DFT results

| Compound | Space group | Case | lab value | Method | Remark | Result |
|---|---|---|---|---|---|---|
| ordered MoS$_{0.5}$SeTe$_{0.5}$ | Cm, no. 8 | +1.2% uniaxial strain along [001] | - | r²SCAN+D3(BJ) | - | V/N 21.1 Å³ per atom |
| Fe$_2$YLaO$_6$ | R32, no. 155 | - | - | MACE-MPA-0 (machine-learned potential) | without LO-TO splitting | highest optical phonon frequency at Γ 553 1/cm |
| MoSe2 | - | sheet, +1% uniaxial strain along a shortest lattice vector, other dimensions held | - | PET-MAD-S 1.6 (machine-learned potential) | - | E$_{strain}$ 0.957 meV/atom; uniaxial stress (tension positive) 0.966 N/m |
| Hg2Mg3S4Se | R3m | +2% biaxial strain in the (0001) plane, other dimensions held | - | PBEsol | - | average nearest-neighbour interatomic distance 2.524 angstrom; shortest center-to-vertex distance in the Hg coordination polyhedron 2.564 angstrom; largest Hg–ligand distance in the first coordination shell 2.631 angstrom |
| ordered Mo$_{0.75}$W$_{0.25}$Se$_2$ | Pmm2, no. 25 | -1.5% biaxial strain in the (010) plane | - | PBE+D3(BJ) | - | calculated lowest direct band-gap energy E$_{dir}$ 0.938 eV |
| NbTiCAs | R3m, no. 160 | - | - | PBEsol | - | V/N 13.6 Å³ per atom |
| ordered Hf$_{0.25}$Zr$_{0.75}$O$_2$ | Amm2, no. 38 | +0.75% uniaxial strain along [010] | - | CHGNet 0.3.0+D3(BJ) (machine-learned potential) | - | E$_{strain}$ 0.319 meV/atom; uniaxial stress (tension positive) 1.242 GPa |
| SnZnO2 | P4mm | at 3 GPa | - | r²SCAN+rVV10 | - | lattice parameter a 3.789 angstrom; length of lattice vector c 4.217 angstrom; crystal density 5.927 g cm⁻³; average nearest-neighbour interatomic distance 2.037 angstrom; shortest center-to-vertex distance in the O coordination polyhedron 1.989 angstrom; largest O–ligand distance in the first coordination shell 2.182 angstrom |
| TaHfIn$_2$Si$_2$ | P$\bar{3}$m1, no. 164 | - | - | LAK | - | calculated E$_{gap}$ 0.00 eV |
| rock-salt TiC | - | at 6 GPa | TiC (Fm-3m) at ambient pressure: melting point 3150 °C (nonstoichiometric compound) | r2SCAN | - | DOS within ~0.2 eV of E$_F$ 0.127 states/eV per atom; melting point 3436 K |
| ordered Ga$_{0.5}$Al$_{0.5}$N | R$\bar{3}$m, no. 166 | - | - | PET-OMat-S (machine-learned potential) | - | shear modulus (VRH average) 155.3 GPa; modulus of elasticity (Hill average) 375.1 GPa; elastic tensor component C$_{11}$ 480.0 GPa; elastic tensor component C$_{12}$ 103.9 GPa; elastic tensor component C$_{13}$ 58.64 GPa; elastic tensor component C$_{33}$ 520.9 GPa |
| ordered Hf$_{0.5}$Ti$_{0.5}$O$_2$ | P$\bar{4}$m2, no. 115 | - | - | MACE-MPA-0 (machine-learned potential) | without LO-TO splitting | highest optical phonon frequency at Γ 671 1/cm |
| SnPbSSe | Pmm2, no. 25 | +3% shear strain between [010] and [100] | - | r2SCAN | - | E$_{strain}$ 1.263 meV/atom; σ$_{shear}$ 0.489 GPa |
| MoSSe | - | ultrathin sheet, on the lattice of ZrSSe | - | HSE06 | doubtful: this k-mesh is coarse for a metal | workfunction 5.92 eV |
| Ag$_3$Sb | Pmm2, no. 25 | +1% biaxial strain in the (001) plane, other dimensions held | - | SCAN | - | DOS within ~0.2 eV of E$_F$ 0.276 states/eV per atom |
| V$_2$WS$_6$ | - | ultrathin sheet, on the lattice of WMo2S6 | - | revPBE | - | magnetic moment 0.03 Bohr magnetons per atom |